Simulation summary

Calculations on the reaction CH2CH* → CH2C* + H* on Si-terminated C49-TiSi2(021) (axes a < c < b) with r²SCAN+rVV10//rev-vdW-DF2 (remark: the same calculation in rev-vdW-DF2 missed its lab check) yield an energy barrier for the surface reaction from the adsorbed initial state of 0.74 eV.
Calculations on an In atom (bonded to 6 O at 2.05 to 2.34 Å) in In2O3 in the amorphous state (quenched structure 3, no defects) with HSE06 on r²SCAN geometries (remark: such values missed their lab check, which had only other elements; a learned potential made the glass) yield a ¹¹⁵In quadrupolar coupling constant C_Q of 230 MHz.
With ωB97M-V//ωB97X-D3(BJ), we obtain for the electron-induced fragmentation of a free Ga(AsH3) molecule into a singly charged gallium cation, neutral AsH3 and 2 outgoing electrons (remark: not checked against measurements) a thermodynamic energy threshold E_thr at 0 K of 6.00 eV.
With r²SCAN+rVV10, we obtain for Ti(OiPr)4 adsorbed on amorphous Al2O3 with 7.2 OH per nm² (coverage 0.45 per nm², intact) (remark: one small patch, and a learned potential made the glass; the surface is metastable, as it has a lower form; a bond of the surface opens) an adsorbate net charge from Bader analysis of -0.07 e and an E_vac(after adsorption) − E_vac(before adsorption) of -0.68 eV.
Calculations on an O atom (neighbours Zn at 1.86 Å (which has 4 O), Zn at 1.90 Å (4 O), Zn at 1.92 Å (4 O)) in a-InGaZnO (In:Ga:Zn = 1:3:6) (quenched structure 1, no defects) with r2SCAN (remark: not checked against measurements; a learned potential made the glass) yield an initial-state ΔBE(O 1s) vs. the O mean in the defect-free film of -0.69 eV.
Calculations on the reaction SiCl3N(C(CH3)(NCH3))(CH3)* → Me-amd* + SiCl3* on Co/Si-terminated CoSi(100) (Me-amd: N,N'-dimethylacetamidinate) with harmonic transition-state theory on RPBE//rev-vdW-DF2 (remark: a lower, chelated state may have been missed; DFT didn't follow the whole path; the reactant is unbound in this method, so this means little) yield a log10 of the forward rate constant in s⁻¹ at 200 °C of 8.1, a log10 of the forward rate constant in s⁻¹ at 300 °C of 8.8 and a log10 of the forward rate constant in s⁻¹ at 400 °C of 9.3.
With rev-vdW-DF2//r²SCAN+rVV10, we obtain for the etch step F2(g) → F (on a further Si and a further Si) + F (on a further Si), with the surface's Si-Si and Si-Si parted (the first reaction of F2 near the Si-O back bond of (*O)2(*SiH)SiH; O inserted in two of its back bonds) on (2×1)-reconstructed Si(100) surface with each dimer atom capped by a single H (1.18 nm² surface cell) (remark: not checked against measurements) a reaction energy ΔE_r (product relative to isolated reactants) of -5.38 eV.
With r²SCAN-D4/SMD//B3LYP-D4, we obtain for the Si–N bond-breaking reaction between H3PO4 and Si(NH2)2F-NH2 (silicon nitride in the cluster approximation) under aqueous conditions (3 additional explicit water molecules, 1 M etchant, associative mechanism) (remark: this method missed its lab check; ωB97M-V's Si-N barriers are far below those from measured etch rates) a maximum Gibbs energy rise from the reactants or any minimum to a later transition state at 25 °C of 43.6 kJ mol⁻¹ and a log10 of the reaction rate per bond in 1/s from the Eyring equation at 25 °C with 1 M etchant of 5.1.
With LAK on r²SCAN geometries, we obtain for an In atom (bonded to 6 O; 2.66 Å from the defect) at an O vacancy holding two H (charge +2; as one H on metal and a hydroxyl; the missing O was bonded to 3 In; nearest metals In at 1.8 Å, In at 2.3 Å, In at 2.3 Å, In at 3.2 Å and In at 3.6 Å) in amorphous In-Ga-Zn oxide (In:Ga:Zn = 10:1:1) (remark: such values missed their lab check, which had only other elements; a learned potential made the glass) a ¹¹⁵In quadrupolar coupling constant C_Q of 153 MHz.
Calculations on an interstitial Ga atom in borosilicate glass with a B:Si ratio of 4:15 (q = 0, ensemble mean over amorphous models, lowest-energy site in each) with r2SCAN (remark: not checked against measurements; the glass is a bond-switching model) yield an E_sol (ref. bulk Ga) of 2.42 eV and a solution energy relative to an isolated Ga atom of -0.42 eV.
With RPBE on rescaled rev-vdW-DF2 geometries, we obtain for stepped Ru(10-15) with one Ru atom at a depth of 0.8 Å replaced by S (off-site relaxation of S) (remark: the same calculation in rev-vdW-DF2 missed its lab check on pure metals; metastable, as the impurity lies lower away from the site) a S_Ru defect formation energy with chemical potentials from gas-phase H2S minus H2 for S and the elemental solid for Ru of -0.13 eV and an E_seg (vs. equivalent site 3.9 Å deep, negative when this site is preferred) of -2.39 eV.
With transition-state theory on r²SCAN+rVV10, we obtain for the reaction [C4H7O]* + Mo(NtBu)2(NMe2)2 → NMe2* + [C4H7O]Mo(NtBu)2(NMe2)* (Mo(NtBu)2(NMe2)2 = bis(tert-butylimido)bis(dimethylamido)molybdenum) at a full inhibitor layer of butanal (bound by butanal → C4H7O* + ½ H2; 5.6 per nm²) on clean TiN(100) surface (A = 1.78 nm², P = 10 Pa) (remark: not checked against measurements; from a constrained structure, not a true saddle; its electronic state is in doubt; the final products' energy is unknown; with estimated vibrations) a log10 of the net rate per site in s⁻¹ at 150 °C, ignoring competing reactions of -67.5, a log10 of the net rate per site in s⁻¹ at 250 °C, ignoring competing reactions of -56.0 and a log10 of the net rate per site in s⁻¹ at 350 °C, ignoring competing reactions of -48.2.